Computed values

crystal  symmetry  functional  mean atomic volume [Å³/atom]
thallium calcium molybdenum chloride TlCaMoCl₆  P-31c  r2SCAN+U+rVV10  30
intermetallic Sr₄Cu₃Au  Pmm2  r2SCAN  29
KV₂IO₈  C2/m  r2SCAN  17
thallium calcium tantalum oxide TlCa₂TaO₆  R3  r2SCAN  13
rubidium vanadium telluride RbV₅Te₈  C2/m  r2SCAN+rVV10  27
CeZr₂GeO₈  I-42m  r2SCAN  12
VP₄O₁₂  C2/m  r2SCAN+U  16
zirconium tantalum aluminum carbide Zr₄Ta₂Al₃C₃  C2/c  r2SCAN  16
titanium gallium silicide Ti₂GaSi  Amm2  r2SCAN  16
intermetallic AgAu₅Bi  P4/mmm  r2SCAN  20
Mg5InSn3  P63/mcm  r2SCAN  23
Pd5In2Al  Pbam  r2SCAN  16